Crystal & Space group & System & Method & Remark & Result \\
\hline
fluorinated α-Al2O3(0001), with 15.3 F per nm² & - & reaction Al* + 3 F* + 3 SiCl4(g) → Al vacancy + AlCl3(g) + 3 SiFCl3(g) at a top Al atom (originally bonded to 3 O and 3 F), 1.37 nm² cell & r²SCAN+rVV10 & this method missed its lab check on which materials etch & energy of the overall reaction per atom removed 3.90 eV \\
the reaction PO* → O* + P* on Mo(321) & - & - & harmonic transition-state theory on r²SCAN+rVV10//rev-vdW-DF2 & the same calculation in rev-vdW-DF2 missed its lab check on barriers & base-10 logarithm of the forward reaction rate constant in s⁻¹ at 200 °C 12.5; base-10 logarithm of the forward reaction rate constant in s⁻¹ at 300 °C 12.6; base-10 logarithm of the forward reaction rate constant in s⁻¹ at 400 °C 12.6; log10 of the backward rate constant in site⁻¹ s⁻¹ at 300 °C and unit coverages -1.1 \\
wurtzite AlN & - & pair made of B at the Al position and a H interstitial, charge -1, Cs symmetry, local vibrational mode: the 3rd highest of 5, a bend or wag of H across its bond to B & RPBE at r²SCAN's lattice & - & ω$_{harm}$ 1436 cm^-1 \\
bare Cu(111) & - & reaction [C4H10N]* + Hf(NMe2)4 → NMe2* + [C4H10N]Hf(NMe2)3 (Hf(NMe2)4 = tetrakis(dimethylamido)hafnium) at a full inhibitor layer of butylamine (bound by BuNH2 → C4H10N* + ½ H2; 6.1 per nm²), less one molecule per cell,, 1.48 nm² cell & rev-vdW-DF2//r²SCAN+rVV10 & not checked against measurements & final-state energy with products adsorbed, relative to reactants at infinite separation 0.67 eV; reaction energy from the separated reactants to the separated products 0.42 eV \\
the reaction Ru(dmbd)(CO)3(g) + 6 NH3(g) → Ru(s) + 6 HCN(g) + 3 CO(g) + 11 H2(g) & - & dmbd: 2,3-dimethylbutadiene & ωB97M-V with measured sublimation enthalpies & this method missed its lab check & ΔH$_r$ at 298 K 12.80 eV \\
amorphous InGaZnO4 of low density (5.24 g/cm³) & - & O atom (neighbours Zn at 1.89 Å (which has 4 O), Zn at 2.02 Å (4 O), In at 2.15 Å (5 O), In at 2.17 Å (6 O); 2.45 Å from the defect) at interstitial H (charge 0; as H on metal; nearest metals Zn at 1.7 Å, Zn at 2.3 Å, Zn at 2.9 Å, Ga at 3.1 Å and In at 3.4 Å) & HSE06 on r²SCAN geometries & a learned potential made the glass; this form is never the stable one in HSE06 & atomic s spin population ρ$_s$ in the PAW sphere 0.006 electrons; p component of the local spin magnetization in the PAW sphere 0.067 electrons \\
bixbyite In$_2$O$_3$ & Ia$\bar{3}$ & Ga at the In position, charge +1, spin 1/2, on the In site with 6 O at a mean 2.18 Å, about C1 symmetry, nucleus: Ga with 6 O at 1.97 to 2.13 Å, part of the defect, 2.13 Å from the atom with the most spin & r²SCAN on HSE06 geometries & the isotropic part lacks core polarization; in a test radical the isotropic part was over 25% off the all-electron value & isotropic hf interaction constant a of ⁶⁹Ga -45.6 MHz; Ga-69 dipolar hyperfine constant A$_{dip}$ (A∥ = A$_{iso}$ + 2A_dip) -0.75 MHz \\
Si(100)-(2×1), with one H on each dimer atom & - & etch step (*O)(*Si)(*SiH)SiH + H(g) → (*Si)(*SiH)SiH2 + *O• (H• breaking the Si-O back bond, from the Si side; O inserted in one of its back bonds), 1.18 nm² cell & RPBE//r²SCAN+rVV10 & not checked against measurements; other bonds change too & energy of reaction (infinitely separated reactants to product) -0.48 eV \\
appearance of I⁺ from gaseous NI$_3$ under electron impact (co-products: NI$_2$ + 2 e⁻) & - & - & r²SCAN-D4//ωB97X-D3(BJ) & not checked against measurements & thermochemical reaction threshold ΔE(0 K) 11.11 eV \\
amorphous Ta$_2$O$_5$ film surface with an areal OH density of 4.7/nm² & - & reaction [C4H9O3P]H* + Hf(NMe2)4 → [C4H9O3P]Hf(NMe2)3* + HNMe2 (Hf(NMe2)4 = tetrakis(dimethylamido)hafnium) at a full inhibitor layer of butylphosphonic acid (bound by BuPO3H2 + OH* → PC4H10O3* + H2O; 4.7 per nm²), less one molecule per cell,, 1.27 nm² surface unit cell & r²SCAN+rVV10 & one patch of a glass that a learned potential made; the reference layer relaxed to a lower form; the slab has a lower form & d$_{TS}$(H–N), reacting atoms 1.44 Å; d$_{TS}$(Hf–O), reacting atoms 3.53 Å; d$_{TS}$(O–H), reacting atoms 1.11 Å; d$_{TS}$(Hf–N), reacting atoms 2.14 Å \\
an intermediate of the gas-phase abstraction MoO2I2 + CH3 → MoO2I + CH3I & - & doublet, with both the old and the new bonds & PW6B95-D3(BJ)//ωB97X-D3(BJ) & not checked against measurements & ΔH_298 with respect to the isolated reactants -43.2 kJ mol⁻¹ \\
(CH$_3$)$_3$CN* dissociation into CH$_3$C(CH$_2$)(CH$_3$)N* and H* on the Si-terminated (112) surface of tetragonal MoSi$_2$ with 7.3 preadsorbed N atoms per nm² & - & 1.24 nm² surface supercell & r²SCAN+rVV10//rev-vdW-DF2 & the same calculation in rev-vdW-DF2 missed its lab check on clean surfaces' barriers; the surface itself rearranges; the layer rearranges into a higher form than its reference, and a lower one may exist; the layer has a lower arrangement that the search missed; may include a further rebuilding of the surface & activation barrier for the back reaction starting from separately adsorbed products 2.46 eV \\